DFT results

With r2SCAN+U+rVV10, we obtain for Cu15O8 [R-3m] a volume of 12.9 Å³/atom.

Calculations on Ti3Cd2B4 [P-3m1] with r2SCAN+rVV10 yield a bulk modulus of 151 GPa.

Calculations on monoclinic Mg<sub>3</sub>Be<sub>4</sub>Te<sub>7</sub> [P2<sub>1</sub>, monoclinic] with HSE06 yield a calculated band gap of 3.19 eV.

With r²SCAN, we obtain for cubic Ba<sub>3</sub>InN [Pm-3m, cubic] a formation energy of -0.52 eV/atom.